r2SCAN gives Cr2TiW2N5 (P3m1) (P3m1 order with 5% unlike pairs) (remark: doubtful: it includes the strain energy of another functional's geometry) an energy relative to the P3m1 ordering with 10% unlike pairs of -14.03 meV per atom.